Simulation summary

* polar orthorhombic hafnium(IV) oxide (Pca2₁), substitutional potassium on the hafnium site (K_Hf): DD-RSH-CAM K–O nearest-neighbour bond length for charge -2 2.29 Å, magnitude of the K displacement from its lattice site for defect charge -2 0.16 Å, K–O nearest-neighbour bond length for charge -3 2.28 Å, magnitude of the K displacement from its lattice site for defect charge -3 0.09 Å
* rhombohedral IGZO (R3m), substitutional potassium on the gallium site (K_Ga): HSE06 hybrid DFT K–O nearest-neighbour bond length for charge 0 2.29 Å, magnitude of the K displacement from its lattice site for defect charge 0 0.70 Å, K–O nearest-neighbour bond length for charge -1 2.28 Å, magnitude of the K displacement from its lattice site for defect charge -1 0.05 Å, K–O nearest-neighbour bond length for charge -2 2.29 Å, magnitude of the K displacement from its lattice site for defect charge -2 0.15 Å
* tetragonal zirconium(IV) oxide, potassium at an interstitial site (Kᵢ): DD-RSH-CAM K–O nearest-neighbour bond length for charge +1 2.32 Å, K–O nearest-neighbour bond length for charge 0 2.34 Å